D022 Ga3Nb, at 15 GPa
functional: GGA-PBEsol
remark: without LO-TO splitting
ω_max(Γ): 291 cm^-1

ZnSnO2 (P3m1, no. 156)
functional: GGA-PBEsol
remark: without LO-TO splitting
ω_max(Γ): 501 cm^-1